1. In4Se (310) surface (I4/m): r²SCAN+rVV10 surface formation energy 0.31 J/m²
2. Ni2Si (dinickel silicide) (Pnma), (100) surface plane, nonmagnetic calculation: r²SCAN surface formation energy 1.96 J/m²
3. MnO4Pt (P21212): r²SCAN+U compression modulus 233 GPa
4. PbSe3 (201) surface (P-421m): r²SCAN+rVV10 surface formation energy 0.41 J/m²
5. Cr4La3O16Y (P1): r²SCAN+U density 5.02 g/cm^3, energy relative to competing phases 21 meV/atom
6. GeMoTc2 (001) surface (P42/mmc): r²SCAN surface formation energy 1.78 J/m²
7. In3S3Se (R3m): r²SCAN+rVV10 density 5.37 g/cm^3, energy relative to competing phases 50 meV/atom, cohesive energy E_c 3.53 eV atom⁻¹, DOS at E_F 0.14 per eV per atom
8. C4Li4Sn (P-3m1): r²SCAN compression modulus 59 GPa